Calculated properties

reaction Ru(C6H6)* + O* → Ru* + cyclo[CH(O)CHCHCHCHCH]* on Ru(10-11) by harmonic transition-state theory on rev-vdW-DF2 (remark: this method missed its lab check on barriers; the saddle is only one stage's, and another may be higher; DFT didn't follow the whole path) → log10 of the forward rate constant in s⁻¹ (200 °C, per site at unit coverages) -11.6, log10 of the forward rate constant in s⁻¹ (300 °C, per site at unit coverages) -7.2, log10 of the forward rate constant in s⁻¹ (400 °C, per site at unit coverages) -4.1, log10 of the backward rate constant in s⁻¹ (300 °C, per site at unit coverages) 0.3
the reaction Ti(CH3CH(CH2)CH3)F3* → Ti(CH3C(CH2)CH3)F3* + H* on Al-terminated γ-TiAl(110) by harmonic transition-state theory on r2SCAN+rVV10//rev-vdW-DF2 (remark: the same calculation in rev-vdW-DF2 missed its lab check on barriers; the barrier may be too low, as DFT didn't follow the whole path; the slab's lower magnetic state isn't used) → log10 of the forward rate constant in s⁻¹ (200 °C) 8.3, log10 of the forward rate constant in s⁻¹ (300 °C) 9.2, log10 of the forward rate constant in s⁻¹ (400 °C) 9.8, log10 of the backward rate constant in s⁻¹ (300 °C, per site at unit coverages) 9.6